Calculated properties

Compound & Symmetry & Theory & Result \\
\hline
Ti4RuBi2 & #140 & DFT (r2SCAN) & mean Bader charge (Ti) 1.16 e; mean Bader charge (Ru) -2.12 e; mean Bader charge (Bi) -1.26 e \\
C15H14BrCuN3O2 & #2 & r2SCAN+rVV10 & mean Bader charge (N) -1.31 e; mean Bader charge (H) 0.10 e; mean Bader charge (Cu) 1.04 e; mean Bader charge (C) 0.30 e; mean Bader charge (O) -1.23 e; mean Bader charge (Br) -0.60 e \\
C28H46Mn & #2 & r2SCAN+rVV10 & mean Bader charge (Mn) 0.95 e; mean Bader charge (C) -0.04 e; mean Bader charge (H) 0.01 e \\
Sr2Pt2Ga & #15 & DFT (r2SCAN) & mean Bader charge (Sr) 1.34 e; mean Bader charge (Pt) -1.34 e; mean Bader charge (Ga) -0.01 e \\
MgCo4Ga11 & P2/m & DFT (r2SCAN) & mean Bader charge (Mg) 1.56 e; mean Bader charge (Co) -0.69 e; mean Bader charge (Ga) 0.11 e \\
AgTe5 & #8 & r2SCAN+rVV10 & mean Bader charge (Ag) 0.15 e; mean Bader charge (Te) -0.03 e \\
K3TbSi3O8(OH)2 & Pnma & DFT (r2SCAN) & mean Bader charge (K) 0.87 e; mean Bader charge (Tb) 2.28 e; mean Bader charge (H) 0.63 e; mean Bader charge (Si) 3.31 e; mean Bader charge (O) -1.61 e \\
C4H6N2O4S & #2 & r2SCAN+rVV10 & mean Bader charge (C) 0.57 e; mean Bader charge (H) 0.32 e; mean Bader charge (O) -1.39 e; mean Bader charge (N) -1.32 e; mean Bader charge (S) 4.01 e \\
K2SmMoO4(PO4) & #73 & DFT (r2SCAN) & mean Bader charge (K) 0.89 e; mean Bader charge (Sm) 2.30 e; mean Bader charge (Mo) 2.70 e; mean Bader charge (P) 3.87 e; mean Bader charge (O) -1.33 e \\
SrAgAu10 & Pmmm & DFT (r2SCAN) & mean Bader charge (Sr) 1.52 e; mean Bader charge (Ag) 0.33 e; mean Bader charge (Au) -0.19 e \\
NiPd4Zn5 & #123 & DFT (r2SCAN) & mean Bader charge (Ni) -0.19 e; mean Bader charge (Pd) -0.48 e; mean Bader charge (Zn) 0.43 e \\
AgPoBr4 & #66 & r2SCAN+rVV10 & mean Bader charge (Ag) 0.52 e; mean Bader charge (Po) 1.24 e; mean Bader charge (Br) -0.44 e \\
Zr9Nb4O3 & #194 & DFT (r2SCAN) & mean Bader charge (Zr) 0.85 e; mean Bader charge (Nb) -0.79 e; mean Bader charge (O) -1.49 e \\
Au2GeTe2 & P21/c & r2SCAN+rVV10 & mean Bader charge (Au) -0.28 e; mean Bader charge (Ge) 0.53 e; mean Bader charge (Te) 0.01 e \\
ScMg3Cu8 & #156 & DFT (r2SCAN) & mean Bader charge (Sc) 1.52 e; mean Bader charge (Mg) 1.56 e; mean Bader charge (Cu) -0.77 e \\
Ca8Pd2Sn & #12 & DFT (r2SCAN) & mean Bader charge (Ca) 1.16 e; mean Bader charge (Pd) -3.26 e; mean Bader charge (Sn) -2.80 e \\
Sc5Pt4Al & #123 & DFT (r2SCAN) & mean Bader charge (Sc) 1.62 e; mean Bader charge (Pt) -1.77 e; mean Bader charge (Al) -1.04 e \\
Mg8IrGe2 & #12 & DFT (r2SCAN) & mean Bader charge (Mg) 1.48 e; mean Bader charge (Ir) -5.53 e; mean Bader charge (Ge) -3.15 e \\
Pb2NiUS5 & #36 & DFT (r2SCAN) & mean Bader charge (Pb) 1.13 e; mean Bader charge (Ni) 0.67 e; mean Bader charge (U) 2.10 e; mean Bader charge (S) -1.00 e \\
Tl2Ca4O6(CO3) & Imm2 & DFT (r2SCAN) & mean Bader charge (Tl) 1.49 e; mean Bader charge (Ca) 1.61 e; mean Bader charge (C) 2.38 e; mean Bader charge (O) -1.31 e \\
La2Co2In & #55 & DFT (r2SCAN) & mean Bader charge (La) 1.26 e; mean Bader charge (Co) -0.82 e; mean Bader charge (In) -0.88 e \\
Rb3TiCl4F2 & #139 & r2SCAN+U+rVV10 & mean Bader charge (Rb) 0.88 e; mean Bader charge (Ti) 2.05 e; mean Bader charge (Cl) -0.79 e; mean Bader charge (F) -0.77 e \\
Y3Ni2IrIn3 & #189 & DFT (r2SCAN) & mean Bader charge (Y) 1.62 e; mean Bader charge (Ni) -1.31 e; mean Bader charge (Ir) -1.68 e; mean Bader charge (In) -0.19 e \\
FeCo2Ni & Cmme & DFT (r2SCAN) & mean Bader charge (Fe) 0.35 e; mean Bader charge (Co) -0.04 e; mean Bader charge (Ni) -0.27 e \\